Simulation summary

tetragonal TiNbBi (P4/nmm)
functional: rev-vdW-DF2
computed E_gap: 0.00 eV

hexagonal TiMgGa (P63/mmc)
functional: SOGGA
computed E_gap: 0.00 eV

trigonal ordered InAsTe0.5S0.5Se2 (P3m1), 1 + 1 superlattice
functional: M08-HX
computed E_gap: 2.69 eV

rhombohedral CdInBiSe (R3m)
functional: HSE12s
computed E_gap: 0.00 eV

monoclinic ordered YNiCuZn0.5Cd0.5 (Pm), 1 + 1 superlattice
functional: r²SCAN
computed E_gap: 0.00 eV

hexagonal Zr6FeSe2 (P-62m)
functional: SCAN+rVV10
computed E_gap: 0.00 eV

galena (PbS) (Fm-3m)
functional: GW (G0W0 from r2SCAN)
computed E_gap: 0.80 eV
lab value: band gap = 0.42 eV (NaCl type, 300 K, direct)

monoclinic InAl2NAsP (Pc), 2 + 2 superlattice
functional: HSE12s
computed E_gap: 0.37 eV

tetragonal TlRbLi2Se2 (P4mm)
functional: LDA (VWN)
computed E_gap: 1.49 eV

trigonal Ce2O3 (P-3m1)
functional: WC
computed E_gap: 0.00 eV
lab value: band gap = 2.4 eV

monoclinic ordered PtGeTe0.5Se0.5 (P21), 4 + 4 superlattice
functional: HSE
computed E_gap: 0.79 eV

tetragonal MgZnC (P4/mmm), 4 + 4 superlattice
functional: HSE
computed E_gap: 0.65 eV